AlN (P6_3mc, no. 186), (0001) cleavage, wz, cut across a 1.90 Å interplanar spacing, Al/N terminations on opposite sides; r2SCAN meta-GGA (remark: not checked against measurements); σ_max of the rigid traction–separation curve 51.2 GPa; displacement jump at peak traction 0.6 Å